Calculated properties

We ran DFT (PBEsol) on a PtPdTe₄(010) slab [C2/m] (slab thickness = 8.1 Å) and found that its work function is 4.79 eV. When a nitrogen atom occupying an oxygen lattice site (site 7 of 8) in Zr₂MoWO₁₀ [Cm] (with 10% nitrogen) is calculated with DFT-LDA (remark: doubtful), the calculated width of the largest electronic gap close to E_F is 0.398 eV.